With scalar-relativistic PBE0, we obtain for an isolated neutral Tc–Cd atom pair (lowest electronic state found, classical scattering by the repulsive part of the potential, by centre-of-mass energy) (remark: not checked against measurements) a MTCS at 100 eV of 5.11 Å², a MTCS at 300 eV of 3.20 Å², a MTCS at 1000 eV of 1.83 Å² and a MTCS at 3000 eV of 1.01 Å². Calculations on an isolated neutral Sb–Pb atom pair (lowest electronic state found, classical scattering by the repulsive part of the potential, by centre-of-mass energy) with scalar-relativistic LDA (remark: not checked against measurements) yield a MTCS at 100 eV of 5.90 Å², a MTCS at 300 eV of 3.94 Å², a MTCS at 1000 eV of 2.31 Å² and a MTCS at 3000 eV of 1.29 Å². Calculations on an isolated neutral N–I atom pair (lowest electronic state found, classical scattering by the repulsive part of the potential, by centre-of-mass energy) with scalar-relativistic r²SCAN (remark: not checked against measurements) yield a MTCS at 100 eV of 3.16 Å², a MTCS at 300 eV of 1.82 Å², a MTCS at 1000 eV of 0.867 Å² and a MTCS at 3000 eV of 0.384 Å². With scalar-relativistic Hartree-Fock, we obtain for an isolated neutral S–Pt atom pair (lowest electronic state found, classical scattering by the repulsive part of the potential, by centre-of-mass energy) (remark: not checked against measurements) a MTCS at 100 eV of 4.02 Å², a MTCS at 300 eV of 2.58 Å², a MTCS at 1000 eV of 1.39 Å² and a MTCS at 3000 eV of 0.713 Å². With scalar-relativistic LDA, we obtain for an isolated neutral Mn–Kr atom pair (lowest electronic state found, classical scattering by the repulsive part of the potential, by centre-of-mass energy) (remark: not checked against measurements) a MTCS at 100 eV of 3.88 Å², a MTCS at 300 eV of 2.39 Å², a MTCS at 1000 eV of 1.28 Å² and a MTCS at 3000 eV of 0.636 Å². With scalar-relativistic ωB97M-V, we obtain for an isolated neutral P–Cl atom pair (lowest electronic state found, classical scattering by the repulsive part of the potential, by centre-of-mass energy) (remark: not checked against measurements) a MTCS at 100 eV of 3.23 Å², a MTCS at 300 eV of 1.77 Å², a MTCS at 1000 eV of 0.772 Å² and a MTCS at 3000 eV of 0.326 Å². With scalar-relativistic ωB97M-V, we obtain for an isolated neutral Ar–Hf atom pair (lowest electronic state found, classical scattering by the repulsive part of the potential, by centre-of-mass energy) (remark: not checked against measurements) a MTCS at 100 eV of 4.35 Å², a MTCS at 300 eV of 2.61 Å², a MTCS at 1000 eV of 1.38 Å² and a MTCS at 3000 eV of 0.712 Å². Calculations on an isolated neutral Si–Fe atom pair (lowest electronic state found, classical scattering by the repulsive part of the potential, by centre-of-mass energy) with scalar-relativistic PBE0 (remark: not checked against measurements) yield a MTCS at 100 eV of 2.88 Å², a MTCS at 300 eV of 1.74 Å², a MTCS at 1000 eV of 0.840 Å² and a MTCS at 3000 eV of 0.383 Å².